Simulation summary

## Mo2Nb4ZrHfC6 in Pm
DFT-r2SCAN results
mean distance from the Nb site to its 3 nearest neighbours: 2.188 Å